DFT results

Formula; Symmetry; System; Theory; Remark; Result
α-quartz silica; P3₂21, #154; substitutional Zr on the Si site next to a Si vacancy (ZrSi–VSi), charge -1, spin 1/2, about C1 symmetry, nucleus: O with 1 O at 1.32 Å and 1 Si at 1.71 Å, 1.32 Å from the atom with the most spin; HSE; -; net p spin on the atom (in its PAW sphere) 0.243 electrons
homoepitaxial Ir cluster of 5 atoms on Ir(111); -; lowest form found, unreacted with the surface; RPBE; the same calculation in r2SCAN+rVV10 missed its lab check; "binding energy per atom against isolated adatoms (positive if bound) 0.74 eV; energy per atom relative to the bulk metal 1.06 eV; binding energy per atom against free atoms (positive if bound) 5.47 eV; energy to split into adsorbed clusters of 3 and 2 atoms 1.31 eV"
Ni on the Al site at the Σ3 (111)[1-10] symmetric tilt grain boundary of CsCl-type NiAl; -; 1.76 solute atoms per nm²; r2SCAN + Landauer transport; "this method missed its lab check on pure metals' clean boundaries; may not be converged"; "specific resistance added to the clean boundary's 0.234 fΩ m²; specific resistance 0.933 fΩ m²; mean electron reflection probability 50.2 %; Landauer conductance per area 0.5379 ×10¹⁵ S/m²"
(110) face of bare molybdenum; -; ordered monolayer of the phosphonic acid C6H7O3P (R-PO(OH)2 → RPO3H* + ½ H2, R = phenyl); BEEF-vdW on rev-vdW-DF2 geometries; this kind of calculation missed its lab check; packing density with the lowest energy per molecule (out of 3.58, 4.09 and 4.77) 4.09 molecules/nm²
cubic RuAl (ruthenium aluminide); Pm-3m, #221; O at an interstitial site (Oᵢ); r2SCAN + defect scattering theory; not checked against measurements; residual resistivity in the dilute limit 4.57 μΩ cm per at.%
aqueous Ti-O scission with NH₃ as the etching species (Ti(OH)₃-OTi(OH)₃ cluster for TiO₂); -; 3 further explicit waters, etchant at 1 mol/L, a path on which the metal first binds the new group; PBE0-D3(BJ)/SMD//B3LYP-D4; "this method missed its lab check; includes the metal's uptake of water; the metal may hold too few waters; forms with a further bridge, which can be much lower, were left out"; Gibbs energy of the product complex relative to the separated reactants (25 °C) 33.6 kJ/mol
Co substituting for Si at the coincidence interface of B20 CoSi(001) with Ta-terminated WC-type TaN(0001); -; one antisite atom per 1.54 nm², matched at 8:21 surface cells, rotated by 0°, TaN strained by -0.5% and -1.5%; r²SCAN; "this method missed its lab check; an idealized interface, with no sites tried inside the TaN; the host has moments that may be an artifact; the interface was relaxed in a higher electronic state; the conductor would break within itself first"; "Rice-Wang change in the work of separation per antisite atom (negative if embrittling) (antisite atom on the CoSi fracture surface) 0.71 eV; change in the work of separation per area (antisite atom on the CoSi fracture surface) 0.07 J/m²"
amorphous InGaZnO4 (cooled at 3 K/ps); -; "Zn atom (bonded to 4 O; 3.90 Å from the defect) at an O vacancy (charge 0; the missing O was bonded to 1 In, 1 Ga and 2 Zn; nearest metals In at 1.5 Å, Ga at 1.8 Å, Zn at 2.2 Å, Zn at 2.7 Å and Ga at 3.5 Å)"; HSE06 on r2SCAN geometries; "such values missed their lab check; a learned potential made the glass; includes a lasting rearrangement of the glass"; quadrupole coupling C_Q of ⁶⁷Zn 21.8 MHz